{"formula": "ScCrAs2", "sg": "R-3m", "xc": "SevenNet-l3i5 (machine-learned potential)", "G_Hill [GPa]": 38.21, "modulus of elasticity (Hill average) [GPa]": 96.59, "elastic stiffness coefficient c11 [GPa]": 135.4, "elastic stiffness coefficient c12 [GPa]": 48.13, "elastic stiffness coefficient c13 [GPa]": 50.83, "elastic stiffness coefficient c33 [GPa]": 72.49}
{"formula": "Ga2ScAl3N4P2", "sg": "Cm", "xc": "PET-OMAD-S (machine-learned potential)", "G_Hill [GPa]": 50.24, "modulus of elasticity (Hill average) [GPa]": 132.8, "highest zone-center phonon frequency of the computed cell [cm⁻¹]": 695.9, "Poisson's ratio ν_H in the Hill approximation": 0.322, "longitudinal wave speed c_L in a polycrystal [km s⁻¹]": 7.177, "polycrystalline transverse sound velocity [km s⁻¹]": 3.681}